First-principles data

| Crystal | System | Method | Remark | Result |
|---|---|---|---|---|
| second transition state in the aqueous cleavage of the Zr-N bond of Zr(OH)3-NHZr(OH)3 (a cluster model of the oxidised surface of a nitride of Zr) by H2O2 (keeping its O-O bond) | 3 further explicit waters, etchant at 1 mol/L, a path on which the metal first binds the new group; at this point: 2 H transfers | B3LYP-D4/C-PCM | - | d(Zr–N) for the bond to the leaving group 2.364 Å; absolute value of the imaginary frequency 228 cm⁻¹ |
| isolated Cr⁰–Rh⁰ atom pair | lowest electronic state found, spin-unrestricted | scalar-relativistic Hartree-Fock | unlike r2SCAN's | 2M_S at R = 0.5 Å 3; 2M_S at R = 0.6 Å 5 |